{"compound": "GaInTe3", "space_group": "P63/mmc, hexagonal", "method": "DFT (PBE)", "volume [Å³ per atom]": 33.2}
{"compound": "FeMnNi3Pd3", "space_group": "Pmmm, orthorhombic", "system": "P = 4.5 GPa", "method": "WC", "net magnetic moment [μB per atom]": 1.20}